La2Y2Rh3 (I213) by DFT-r2SCAN -> maximum phonon energy 22 meV
AgAlTeS (No. 24), n-type carriers by HSE06+SOC -> thermoelectric power at 600 K and a carrier density of 1e+18 cm⁻³ -394 μV K⁻¹, thermoelectric power at 600 K and a carrier density of 1e+19 cm⁻³ -206 μV K⁻¹, thermoelectric power at 600 K and a carrier density of 1e+20 cm⁻³ -69 μV K⁻¹